formula  system  functional  remark  segregation energy from a substitutional site in bulk Mo (negative if bound) [eV]
Ni solute at the Σ19 (116)/[1-10] symmetrical tilt grain boundary of bcc Mo  substituted for the most compressed Mo atom, one solute atom per 0.61 nm² of grain boundary  r2SCAN meta-GGA  this method missed its lab check  -1.76